Compound	Symmetry	System	Theory	Work function [eV]
Sr5Rh14B10	No. 69	(010) facet, top layer Sr5Rh4, then 5 B	r2SCAN meta-GGA	3.63